hexagonal Li3Sb (P63/mmc), Cd substituting for Li (9-fold site), 1 in 18 by r2SCAN+rVV10 -> energy of substitution 1.5 eV
ordered In1.5Al0.5O3 (No. 146) by PBEsol -> second-order elastic constant C44 71.52 GPa, highest Gamma-point phonon wavenumber of the calculated cell 627.0 cm⁻¹, Poisson's ratio (Hill) 0.311, isotropic aggregate VP 6.458 km s⁻¹, polycrystalline shear wave velocity 3.380 km s⁻¹, Debye temperature (elastic) 498.1 K
HfNb2CN2 (No. 164), Zr at the Hf position (Zr(Hf)), 1 out of 4 by PBEsol -> lattice parameter a 3.146 Å, unit-cell parameter c 7.710 Å, average distance from the dopant site to its 6 nearest neighbors 2.250 Å, atomic volume change ΔΩ/Ω0 0.225 %
GaAl3B2N6 (No. 8), neutral Ga antisite on the B site (Ga(B)) (site 1 of 2), 36-atom simulation cell by PBEsol -> average outward relaxation of the first-neighbor shell around the defect 0.258 Å, maximum host-atom displacement 0.269 Å
BiSbBr6 (No. 5), free-standing 2D crystal, 1L nanosheet by PET-MAD-S 1.6+D3(BJ) (machine-learned potential) -> ΔHf -0.9 eV atom⁻¹
ordered CdS0.5Se0.5 (No. 156), (11-20) surface plane, 8.4 Å thick layer by PBEsol -> calculated VBM–CBM gap 1.7 eV
CdZnS2 (P-4m2), Au substituting for Cd, under -1.5% of biaxial strain in the (001) plane, 1 in 8 by MACE-MPA-0 (machine-learned potential) -> energy of substitution 1.7 eV
Hf2CSi (No. 31), (100) surface plane, 9.6 Å thick layer by RPBE -> E_vac − EF 3.9 eV